{"formula": "Ga5Te6", "sg": "No. 12", "xc": "LDA", "E_form [eV per atom]": -0.22}
{"formula": "Li5PS4Cl2", "sg": "No. 38", "case": "-4.5% [010] uniaxial strain, lateral dimensions fixed", "xc": "PBEsol", "calculated electronic band gap [eV]": 2.46}
{"formula": "V2C", "sg": "No. 164", "xc": "PET-MAD-S 1.6 (machine-learned potential)", "E_form [eV per atom]": -0.60, "expt.": "V2C (phase not stated): formation enthalpy -147.4 kJ/mol, or -0.5092 eV/atom"}
{"formula": "C9Cl5N", "sg": "No. 2", "xc": "HSE06+D3", "mass per unit volume [g/cm³]": 1.799, "average nearest-neighbor distance ⟨dNN⟩ [Å]": 1.426, "unit-cell parameter a [Å]": 3.985, "b-axis lattice constant [Å]": 11.52, "c [Å]": 12.27, "average distance from the Cl site to the atoms in its nearest-neighbour shell [Å]": 1.679}
{"formula": "ordered Si1.5Ge0.5C", "sg": "No. 36", "xc": "LDA", "hole effective mass (harmonic mean over directions) [m_0]": 0.591}
{"formula": "Sc2AsBi", "sg": "No. 123", "xc": "r²SCAN", "E_form [eV per atom]": -1.13}
{"formula": "ordered Cs0.5Rb0.5H", "sg": "No. 123", "case": "-2.4% isotropic strain within the (110) plane", "xc": "PBEsol", "remark": "without LO-TO splitting", "maximum zone-center phonon frequency (no LO-TO splitting) [1/cm]": 737}
{"formula": "La2MnIr4As3", "sg": "No. 115", "xc": "r²SCAN", "remark": "not the ground state", "calculated electronic band gap [eV]": 0.00}
{"formula": "La2Ni4ZnAl3", "sg": "No. 115", "xc": "LDA", "remark": "doubtful: it includes the strain energy of another functional's geometry", "E_form [eV per atom]": -0.46}
{"formula": "Co2AlInO8", "sg": "No. 2", "xc": "PET-OMat-S (machine-learned potential)", "remark": "without LO-TO splitting", "maximum zone-center phonon frequency (no LO-TO splitting) [1/cm]": 666}
{"formula": "Ga4As3Bi", "sg": "P-43m", "xc": "WC", "longitudinal sound velocity vl (polycrystalline) [km/s]": 4.158, "transverse acoustic velocity vT in polycrystalline form [km/s]": 2.358, "Debye temperature (elastic) [K]": 265.6}
{"formula": "PtCu5", "sg": "Cmmm", "case": "at 5 GPa", "xc": "AM05", "calculated electronic band gap [eV]": 0.00}
{"formula": "KRb2Pb2Cl8", "sg": "No. 2", "xc": "PET-MAD-S 1.6 (machine-learned potential)", "remark": "without LO-TO splitting", "maximum zone-center phonon frequency (no LO-TO splitting) [1/cm]": 197}
{"formula": "La2NiCdO6", "sg": "No. 148", "case": "ordered, space group R-3, 50% unlike pairs", "xc": "optB86b-vdW+U", "remark": "doubtful: it includes the strain energy of another functional's geometry", "energy measured from that of the R-3 ordering with an unlike-pair fraction of 57% [meV/atom]": 66.77}
{"formula": "PbSi8C", "sg": "No. 160", "xc": "r²SCAN", "E_form [eV per atom]": 0.37}
{"formula": "Ti2NiLi5", "sg": "No. 139", "xc": "LDA", "calculated electronic band gap [eV]": 0.00}
{"formula": "AuAlO2", "sg": "R3m", "xc": "MACE-MPA-0 (machine-learned potential)", "remark": "doubtful: it relaxed to a cell whose proportions differ from the given one's by over 8%", "minimum optical phonon frequency ω_min at the Γ point (imaginary modes negative) [1/cm]": -28.68}
{"formula": "VMoFe2As4", "sg": "No. 6", "xc": "r²SCAN", "E_form [eV per atom]": -0.27}
{"formula": "MgScCuZn", "sg": "No. 215", "xc": "PBEsol", "cell volume per atom [Å3/atom]": 16.7}
{"formula": "Ti10Mn8FeMo", "sg": "No. 139", "xc": "MACE-MPA-0 (machine-learned potential)", "E_form [eV per atom]": -0.27}
{"formula": "KVN2", "sg": "No. 227", "xc": "SCAN+rVV10", "conduction-band effective mass [m_0]": 0.25}
{"formula": "Y2PdMn3Ga4", "sg": "No. 115", "xc": "HSE12s", "N(E) within ~0.2 eV of EF [states/eV per atom]": 0.374, "degree of spin polarisation around EF [%]": 11.33, "maximum site-projected spin moment [μB]": 4.511}
{"formula": "SrFeRhAs2", "sg": "F222", "case": "I-4m2 order", "xc": "PET-OMat-S (machine-learned potential)", "cell volume per atom [Å3/atom]": 19.5}
{"formula": "RuInF6", "sg": "No. 166", "xc": "SevenNet-0 (machine-learned potential)", "remark": "not the ground state", "elastic modulus C11 [GPa]": 8.09, "elastic modulus C12 [GPa]": 70.69, "elastic modulus C13 [GPa]": 16.62, "elastic modulus C33 [GPa]": 59.91, "elastic modulus C44 [GPa]": 2.33}